Simulation summary

When an MFM capacitor at 0 V (ferroelectric: tetragonal P4mm BaTiO3 (001), both electrodes: Pt (001)) (25 cation planes thick, ending in BaO, fcc Pt strained to fit the film, abrupt single-domain model, planes counted from the interface that the polarization points away from) is calculated with r²SCAN+rVV10 (remark: not checked against measurements), the layer-projected DOS at the Fermi energy, cation layer 19 is 4.1e-08 per eV per cation, the layer-projected DOS at the Fermi energy, cation layer 20 is 2.6e-05 per eV per cation, the layer-projected DOS at the Fermi energy, cation layer 21 is 1.5e-06 per eV per cation, the layer-projected DOS at the Fermi energy, cation layer 22 is 0.00041 per eV per cation, the layer-projected DOS at the Fermi energy, cation layer 23 is 0.00013 per eV per cation and the layer-projected DOS at the Fermi energy, cation layer 24 is 0.0067 per eV per cation.